Computed values

Within PBE+D3, substitutional arsenic on the sulfur site (AsS) in CdS (I-4m2, #119) (-0.5% biaxial strain in the (001) plane, 1/16 doping) (remark: doubtful: it includes the strain energy of another functional's geometry) is found to have a ΔE_sub of 2.46 eV.

Within PET-MAD-S 1.6 (machine-learned potential), the (010) surface of BaGa2As2 (P21/c) (19.7 Å film) is found to have a surface energy of 0.77 J/m^2.

The (11-20) face of AgInS2 (P3m1, #156) (8.2 Å thick layer) was studied in DFT-PBEsol, where its EA equals 4.76 eV.

Within DFT-r2SCAN, the neutral carbon self-interstitial (C_i) in calcite-type CO3Zn (calculated in a cell of 40 atoms) is found to have a maximum host-atom displacement Δr_max of 0.737 Å.

Within DFT-PBEsol, Al4AsP2Sb (Pmm2, #25) (remark: doubtful) is found to have a static dielectric constant of 11.7.

Within DFT-PBEsol, the (010) surface of CaMgSi (Pnma) (8.8 Å film) is found to have an average distance from each atom to its closest neighbor of 2.763 Å, a film thickness measured between the outermost atomic centers of 6.742 Å and a smallest interatomic separation of 2.619 Å.

FeLa2MnSi2 (P-4m2, #115) was studied in DFT (LDA), where its average DOS within approximately ±0.4 eV of the Fermi level equals 1.054 states/eV per atom, its spin polarization ratio near the Fermi energy equals -37.15 % and its maximum local spin moment equals 1.773 μB.

Substitutional sulfur on the fluorine site (SF) (next to 3 Sn and 1 Sr) in F4SnSr (R-3m, #166) (on 1 of 16 sublattice sites) was studied in PBEsol+D3(BJ), where its net spin magnetization integrated over the cell equals 1 μB and its maximum local spin moment equals 0.337 μB.

The (110) face of pyrite-type IrO2 (3.4 Å thick layer) was studied in vdW-DF2 (remark: doubtful: it includes the strain energy of another functional's geometry), where its surface energy equals 1.81 J/m^2.

The (100) surface of Ga2AlSb3 (Imm2) (8.8 Å film) was studied in CHGNet 0.3.0 (machine-learned potential), where its surface energy equals 0.26 J/m^2.

The (001) face of InO3Sc (C2/m, #12) (13.1 Å thick layer) was studied in BLYP, where its calculated band gap equals 2.79 eV.

The (100) face of GePd2Si (P2_1, #4) (9.8 Å thick layer) was studied in DFT-PBE, where its WF equals 4.54 eV.